Computed values

According to LDA, cubic NpH2 in Fm-3m, no. 225 (remark: not the ground state) has a net moment of 1.24 μB/atom.

At the revPBE0 level, tetragonal RbNa2ReO4 in I-4, no. 82 shows a volume of 17.6 Å³/atom.